With r²SCAN, we obtain for tetragonal La5Fe2Ag (space group I4/mcm, tetragonal) a La 5d electron count per atom (filled states) of 2.4, a normalized first moment of the occupied La 5d projected density of states about EF of -1.34 eV, a La 4f electron count per atom (filled states) of 0.1, a normalized first moment of the occupied La 4f projected density of states about EF of -0.98 eV, a Fe 3d electron count per atom (filled states) of 6.7 and a normalized first moment of the occupied Fe 3d projected density of states about EF of -2.35 eV. With r²SCAN, we obtain for tetragonal Y5ScAl4 (space group P4/mmm, tetragonal) an Y 4d electron count per atom (filled states) of 2.2, a normalized first moment of the occupied Y 4d projected density of states about EF of -1.84 eV, a Sc 3d electron count per atom (filled states) of 1.7, a normalized first moment of the occupied Sc 3d projected density of states about EF of -0.88 eV, an Al 3p electron count per atom (filled states) of 2.2 and a normalized first moment of the occupied Al 3p projected density of states about EF of -2.15 eV. Calculations on BaN (space group Cmmm) with r2SCAN+rVV10 yield a Ba 5p electron count per atom (filled states) of 6.0, a normalized first moment of the occupied Ba 5p projected density of states about EF of -13.87 eV, a N 2p electron count per atom (filled states) of 3.7 and a normalized first moment of the occupied N 2p projected density of states about EF of -5.26 eV. Calculations on monoclinic La6P5F (space group C2/m, monoclinic) with r2SCAN+rVV10 yield a La 5d electron count per atom (filled states) of 1.9, a normalized first moment of the occupied La 5d projected density of states about EF of -2.90 eV, a La 4f electron count per atom (filled states) of 0.2, a normalized first moment of the occupied La 4f projected density of states about EF of -2.14 eV, a P 3p electron count per atom (filled states) of 3.8 and a normalized first moment of the occupied P 3p projected density of states about EF of -2.49 eV. Calculations on tetragonal Nb5MnRu10B4 (space group P4/m, tetragonal) with r²SCAN yield a B 2p electron count per atom (filled states) of 2.4 and a normalized first moment of the occupied B 2p projected density of states about EF of -4.58 eV. Calculations on triclinic Ba2PdH2S10O34 (space group P-1, triclinic) with r²SCAN yield a S 3p electron count per atom (filled states) of 1.2, a mean energy of the filled sulfur 3p states measured from the valence band edge of -6.88 eV, an O 2p electron count per atom (filled states) of 4.7 and a mean energy of the filled oxygen 2p states measured from the valence band edge of -3.88 eV. With r2SCAN+rVV10, we obtain for LiBaAlBi2 (space group I-4m2) a Ba 5p electron count per atom (filled states) of 6.0, a mean energy of the filled barium 5p states measured from the valence band edge of -14.53 eV, an Al 3p electron count per atom (filled states) of 2.0, a Bi 6s electron count per atom (filled states) of 1.7, a mean energy of the filled bismuth 6s states measured from the valence band edge of -11.02 eV and a Bi 6p electron count per atom (filled states) of 4.2. Calculations on Sc3IrIn3Ge2 (space group P-62m) with r²SCAN yield an In 5p electron count per atom (filled states) of 2.3, a normalized first moment of the occupied In 5p projected density of states about EF of -4.13 eV, a Ge 4s electron count per atom (filled states) of 1.3, a normalized first moment of the occupied Ge 4s projected density of states about EF of -9.37 eV, a Ge 4p electron count per atom (filled states) of 3.2 and a normalized first moment of the occupied Ge 4p projected density of states about EF of -3.39 eV. Calculations on tetragonal Ti8PdSi2Sb4 (space group I-42m, tetragonal) with r²SCAN yield a Sb 5s electron count per atom (filled states) of 1.5, a normalized first moment of the occupied Sb 5s projected density of states about EF of -10.18 eV, a Sb 5p electron count per atom (filled states) of 3.7 and a normalized first moment of the occupied Sb 5p projected density of states about EF of -3.55 eV. Calculations on tetragonal Sr2Pd4Ge3P (space group P-4m2, tetragonal) with r²SCAN yield a P 3p electron count per atom (filled states) of 3.9 and a normalized first moment of the occupied P 3p projected density of states about EF of -3.53 eV. With r²SCAN, we obtain for CsTlSbF5 (space group Cmcm) a Sb 5s electron count per atom (filled states) of 1.5, a mean energy of the filled antimony 5s states measured from the valence band edge of -5.33 eV, a Sb 5p electron count per atom (filled states) of 1.3, a mean energy of the filled antimony 5p states measured from the valence band edge of -3.59 eV, a F 2p electron count per atom (filled states) of 5.6 and a mean energy of the filled fluorine 2p states measured from the valence band edge of -3.25 eV. With r2SCAN+rVV10, we obtain for monoclinic Ag2HgGeTe2Se2 (space group C2, monoclinic) an Ag 4d electron count per atom (filled states) of 9.9, a mean energy of the filled silver 4d states measured from the valence band edge of -3.82 eV, a Hg 5d electron count per atom (filled states) of 10, a mean energy of the filled mercury 5d states measured from the valence band edge of -7.06 eV, a Ge 4s electron count per atom (filled states) of 1.4 and a mean energy of the filled germanium 4s states measured from the valence band edge of -9.74 eV. Calculations on cubic TiCoPtIn (space group F-43m, cubic) with r²SCAN yield an In 5s electron count per atom (filled states) of 1.2, a normalized first moment of the occupied In 5s projected density of states about EF of -7.11 eV, an In 5p electron count per atom (filled states) of 2.7 and a normalized first moment of the occupied In 5p projected density of states about EF of -3.77 eV. With r²SCAN, we obtain for orthorhombic ScMgInSn (space group Pmmm, orthorhombic) a Sn 5s electron count per atom (filled states) of 1.5, a normalized first moment of the occupied Sn 5s projected density of states about EF of -7.79 eV, a Sn 5p electron count per atom (filled states) of 3.2 and a normalized first moment of the occupied Sn 5p projected density of states about EF of -3.19 eV. With r²SCAN, we obtain for skutterudite PrFe4As12 a Pr 5d electron count per atom (filled states) of 2.3, a Fe 3d electron count per atom (filled states) of 7.0, a normalized first moment of the occupied Fe 3d projected density of states about EF of -1.37 eV, an As 4s electron count per atom (filled states) of 1.7, a normalized first moment of the occupied As 4s projected density of states about EF of -10.83 eV and an As 4p electron count per atom (filled states) of 3.4. With r²SCAN, we obtain for tetragonal Hf3TaRu2 (space group P4/mmm, tetragonal) a Hf 5d electron count per atom (filled states) of 2.9, a normalized first moment of the occupied Hf 5d projected density of states about EF of -2.43 eV, a Ta 5d electron count per atom (filled states) of 4.0, a normalized first moment of the occupied Ta 5d projected density of states about EF of -1.59 eV, a Ru 4d electron count per atom (filled states) of 7.4 and a normalized first moment of the occupied Ru 4d projected density of states about EF of -2.66 eV. With r²SCAN, we obtain for rhombohedral Au3InGa7 (space group R-3c, rhombohedral) a Ga 4s electron count per atom (filled states) of 1.2, a normalized first moment of the occupied Ga 4s projected density of states about EF of -5.89 eV, a Ga 4p electron count per atom (filled states) of 2.0 and a normalized first moment of the occupied Ga 4p projected density of states about EF of -4.01 eV. Calculations on tetragonal Mn2FeInC (space group P4/mmm, tetragonal) with r²SCAN yield an In 5p electron count per atom (filled states) of 2.7, a normalized first moment of the occupied In 5p projected density of states about EF of -3.52 eV, a C 2p electron count per atom (filled states) of 3.6 and a normalized first moment of the occupied C 2p projected density of states about EF of -4.83 eV. Calculations on tetragonal MgRuSbO6 (space group P4_2nm, tetragonal) with r²SCAN yield an O 2p electron count per atom (filled states) of 5.0 and a mean energy of the filled oxygen 2p states measured from the valence band edge of -3.11 eV. With r²SCAN, we obtain for tetragonal HfNi12Ga3 (space group P4/mmm, tetragonal) a Hf 5d electron count per atom (filled states) of 3.3, a normalized first moment of the occupied Hf 5d projected density of states about EF of -3.23 eV, a Ni 3d electron count per atom (filled states) of 8.8, a normalized first moment of the occupied Ni 3d projected density of states about EF of -1.98 eV, a Ga 4s electron count per atom (filled states) of 1.3 and a normalized first moment of the occupied Ga 4s projected density of states about EF of -7.41 eV. With r2SCAN+rVV10, we obtain for monoclinic C2H4N4O3S (space group P2_1/c, monoclinic) a C 2p electron count per atom (filled states) of 2.4, a mean energy of the filled carbon 2p states measured from the valence band edge of -5.79 eV, a H 1s electron count per atom (filled states) of 0.5, a mean energy of the filled hydrogen 1s states measured from the valence band edge of -7.99 eV, an O 2p electron count per atom (filled states) of 4.5 and a mean energy of the filled oxygen 2p states measured from the valence band edge of -3.23 eV. Calculations on monoclinic Ba8BiP4 (space group C2/m, monoclinic) with r2SCAN+rVV10 yield a Ba 5p electron count per atom (filled states) of 6.0, a normalized first moment of the occupied Ba 5p projected density of states about EF of -13.86 eV, a Bi 6s electron count per atom (filled states) of 1.9, a normalized first moment of the occupied Bi 6s projected density of states about EF of -9.79 eV, a Bi 6p electron count per atom (filled states) of 4.9 and a normalized first moment of the occupied Bi 6p projected density of states about EF of -1.18 eV. Calculations on tetragonal Fe2MnGa (space group I4/mmm, tetragonal) with r²SCAN yield a Ga 4p electron count per atom (filled states) of 2.8 and a normalized first moment of the occupied Ga 4p projected density of states about EF of -3.78 eV. With r²SCAN, we obtain for orthorhombic InSn4 (space group Immm, orthorhombic) a Sn 5p electron count per atom (filled states) of 2.2 and a normalized first moment of the occupied Sn 5p projected density of states about EF of -3.33 eV. Calculations on monoclinic LaAgSi2 (space group P2_1/m, monoclinic) with r²SCAN yield a Si 3p electron count per atom (filled states) of 2.9 and a normalized first moment of the occupied Si 3p projected density of states about EF of -3.62 eV. With r²SCAN, we obtain for tetragonal Sc9GaAl2 (space group P4/mmm, tetragonal) an Al 3p electron count per atom (filled states) of 2.8 and a normalized first moment of the occupied Al 3p projected density of states about EF of -1.85 eV. Calculations on monoclinic PdZn11In (space group C2/m, monoclinic) with r²SCAN yield an In 5p electron count per atom (filled states) of 2.9 and a normalized first moment of the occupied In 5p projected density of states about EF of -3.63 eV. Calculations on orthorhombic calcium zirconium oxide (space group Pbam, orthorhombic) with r²SCAN yield a Zr 4d electron count per atom (filled states) of 1.8, a mean energy of the filled zirconium 4d states measured from the valence band edge of -2.67 eV, an O 2p electron count per atom (filled states) of 5.1 and a mean energy of the filled oxygen 2p states measured from the valence band edge of -1.58 eV. Calculations on Y2RuAuC (space group P4/mmm) with r²SCAN yield a C 2p electron count per atom (filled states) of 3.3 and a normalized first moment of the occupied C 2p projected density of states about EF of -3.44 eV. Calculations on monoclinic Ti4CON2 (space group P2/m, monoclinic) with r²SCAN yield a N 2p electron count per atom (filled states) of 4.2 and a normalized first moment of the occupied N 2p projected density of states about EF of -5.63 eV. Calculations on cubic double perovskite barium gadolinium niobate with r²SCAN yield a Nb 4d electron count per atom (filled states) of 2.6, a mean energy of the filled niobium 4d states measured from the valence band edge of -3.34 eV, an O 2p electron count per atom (filled states) of 5.0 and a mean energy of the filled oxygen 2p states measured from the valence band edge of -1.77 eV. Calculations on rhombohedral BOYS (space group R-3, rhombohedral) with r²SCAN yield an Y 4d electron count per atom (filled states) of 1.2, a mean energy of the filled yttrium 4d states measured from the valence band edge of -3.14 eV, a B 2p electron count per atom (filled states) of 1.0, a mean energy of the filled boron 2p states measured from the valence band edge of -4.01 eV, an O 2p electron count per atom (filled states) of 5.0 and a mean energy of the filled oxygen 2p states measured from the valence band edge of -2.32 eV.